Calculated properties

compound & case & method & remark & F dissociation energy to interstitial F 4.8 Å into a-SiO$_{2}$, E$_{F}$ at mid-gap of a-HfO$_{2}$ [eV] & E$_{bind}$ (> 0 if bound) relative to interstitial F 4.8 Å into amorphous SiO$_{2}$, E$_{F}$ at CBM (a-HfO$_{2}$) [eV] \\
\hline
oxygen-vacancy–fluorine complex near the interface of an amorphous HfO$_{2}$ film on amorphous SiO$_{2}$ & within non-crystalline SiO$_{2}$, 0.8 Å from interface no. 1 & DFT-HSE06 & one site in one model; not checked against measurements & 2.75 & -2.80 \\